| Formula | Symmetry | Method | Result |
|---|---|---|---|
| KSc2HfTaN5 | R3m | r2SCAN | magnetization M 0.00 Bohr magnetons per atom |
| orthorhombic TiNiH$_3$ | Cmcm, No. 63 | r2SCAN | volume 6.8 Å3/atom |